First-principles data

Calculations on the (010) face of Pd2NiTe2 (palladium nickel telluride) in No. 72 (16.9 Å thick film) with r²SCAN yield a density of states within about 0.2 eV of the Fermi energy of 0.530 states/eV per atom.